First-principles data

Crystal & Symmetry & Functional & Remark & Net moment [μB per atom] \\
\hline
Ti$_{2}$Cr$_{2}$C$_{3}$ & #166 & r2SCAN meta-GGA & - & 0.00 \\
Rb$_{2}$GeSe$_{3}$ & #12 & r2SCAN meta-GGA & - & 0.00 \\
HoPtGe & Pnma & r2SCAN meta-GGA & 4f moments left out & 0.00 \\
BaNiZn2 & Cmcm & r2SCAN meta-GGA & - & 0.00 \\
Zn$_{2}$SnS$_{4}$ & #82 & HSE06 hybrid DFT & - & 0.00 \\
fcc calcium metal & #225 & revTPSS & - & 0.00 \\
Mn$_{2}$Al$_{5}$ & #194 & r2SCAN meta-GGA & - & 0.00 \\
K$_{2}$Lu(CO$_{3}$)(PO$_{4}$) & #11 & r2SCAN meta-GGA & - & 0.00 \\
Ba3VO5 & I4/mcm & HSE06 hybrid DFT & the magnetic order is undecided & 0.00 \\
RuSi$_{31}$B$_{16}$P$_{16}$ & #5 & r2SCAN meta-GGA & - & 0.00 \\
Ba$_{2}$Rh$_{2}$In & #15 & r²SCAN+rVV10 & - & 0.00 \\
Sc4Si2N & Pbam & r2SCAN meta-GGA & - & 0.12 \\
Ti$_{3}$Ni$_{5}$ & #123 & r2SCAN meta-GGA & - & 0.00 \\
Ca$_{2}$LuSbO$_{6}$ & #148 & r2SCAN meta-GGA & - & 0.00 \\
Mg$_{2}$NiIr$_{5}$B$_{2}$ & #127 & r2SCAN meta-GGA & the magnetic order is undecided & 0.00 \\
Cu$_{2}$SnSeS$_{2}$ & #9 & r²SCAN+rVV10 & - & 0.00 \\
LaCdPO & P4/nmm & HSE06 hybrid DFT & - & 0.00 \\
Eu2OsH5 & I4mm & r2SCAN meta-GGA & - & 0.00 \\
Zn$_{12}$Ti$_{23}$GeO$_{60}$ & #8 & r2SCAN meta-GGA & - & 0.00 \\
FeRu$_{16}$Si$_{15}$ & #225 & r2SCAN meta-GGA & - & 0.00 \\
Zr$_{2}$Al$_{3}$C$_{4}$ & #194 & r2SCAN meta-GGA & - & 0.00 \\
CsMn(SCN)$_{3}$ & #14 & r²SCAN+rVV10 & - & 0.00 \\
InGe$_{3}$Bi & #11 & r²SCAN+rVV10 & - & 0.00 \\
D022-TiGa$_{3}$ & #139 & DFT (PBEsol) & - & 0.00 \\
PrIrP & I41md & r2SCAN meta-GGA & 4f moments left out & 0.00 \\
LaGeSbO$_{6}$ & #149 & HSE06 hybrid DFT & - & 0.00 \\
Li$_{2}$BaBi$_{2}$ & #129 & r²SCAN+rVV10 & - & 0.00 \\
SrCu2Sn2 & C2/m & r²SCAN+rVV10 & - & 0.00 \\
Ca$_{2}$Ag$_{5}$Zn$_{5}$ & #47 & r²SCAN+rVV10 & - & 0.00 \\
Ruddlesden–Popper Sr$_{4}$Ti$_{3}$O$_{10}$ & - & r2SCAN meta-GGA & - & 0.00 \\
Cd$_{2}$SiTe$_{4}$ & #82 & r2SCAN meta-GGA & - & 0.00 \\
Ti$_{2}$CO & #141 & r2SCAN meta-GGA & - & 0.00 \\